{"compound": "Ge3Si", "space_group": "Pmm2", "method": "DFT (LDA)", "remark": "doubtful: the gap is so narrow that the bands may be crossed or inverted", "theoretical VBM–CBM gap [eV]": 0.1}
{"compound": "PdNiSn4", "space_group": "P21/c", "system": "(010) surface, 3.5 Å film", "method": "r2SCAN+rVV10", "theoretical VBM–CBM gap [eV]": 0.0}
{"compound": "CdPbSnTe3", "space_group": "No. 44", "method": "HSEsol+SOC", "theoretical VBM–CBM gap [eV]": 0.0}
{"compound": "WPd4", "space_group": "I4/m", "system": "(001) surface, 7.6 Å film", "method": "hybrid DFT (HSE06)", "theoretical VBM–CBM gap [eV]": 0.0}
{"compound": "AsAuLa", "system": "slab model of the (11-20) surface, film thickness ~9 Å, plane indexed on the ordered lattice, Cu replacing the outermost Au atoms", "method": "DFT-PBEsol", "theoretical VBM–CBM gap [eV]": 0.0}
{"compound": "AlAs7Ga5In2Sb", "space_group": "No. 6", "method": "M06-SX", "theoretical VBM–CBM gap [eV]": 0.2}
{"compound": "NbCoAl", "space_group": "Pnma", "method": "HSEsol", "theoretical VBM–CBM gap [eV]": 0.0}
{"compound": "CaScSe2", "space_group": "No. 123", "method": "DFT (r2SCAN)", "theoretical VBM–CBM gap [eV]": 0.0}